Compound, System, Functional, Remark, Zn 2p3/2 relative binding energy (substrate line set to zero) [eV], Zn 2p3/2 BE shift from the substrate line (initial-state part only) [eV]
"hydroxylated wurtzite ZnO(0001), with 5.6 bridging OH per nm²", "surface Zn atom (bonded to 3 O, and to Cl of the adsorbate; 1.4 Å below the adsorbate-free surface's top heavy atom; one of 2 alike) beside reacted HCl (split into Cl (on Zn) and H (on O)), coverage 0.92 per nm²", r²SCAN ΔSCF on r²SCAN+rVV10 geometries, "its lab check passed, but had no case like this; the slab has an unscreened polarization field; the slab's own field lowers the top's lines by roughly 0.2 eV against the substrate's; other products may be lower", 0.51, 0.45